First-principles data

With DFT-PBEsol, we obtain for KBiGe2O6 (I-42m) (remark: doubtful) a hole mass (harmonic mean over directions) of 1.310 m_e.
Calculations on W4S7Se (Pm) (+0.5% uniaxial strain along [010]) with PBE+D3(BJ) yield a hole mass (harmonic mean over directions) of 0.651 m_e, an energy relative to the unstrained cell of 0.272 meV/atom and a uniaxial stress, positive in tension of 1.151 GPa.
With DFT-PBEsol, we obtain for InVO4 (I41/a) (+1.5% uniaxial strain along [110], other dimensions held) (remark: doubtful) a hole mass (harmonic mean over directions) of 1.906 m_e.
Calculations on cubic sodium thioantimonate with DFT-PBEsol yield a hole mass (harmonic mean over directions) of 0.932 m_e.